DFT results

Crystal, Symmetry, Case, Method, m_h* (harmonic average over directions) [m_0], Energy relative to the unstrained structure [meV/atom], avg. in-plane stress (+ = tension) [GPa]
InGa3Al2N6, R3, -2% biaxial strain in the (11-20) plane, r2SCAN meta-GGA, 0.618, 11.50, -7.789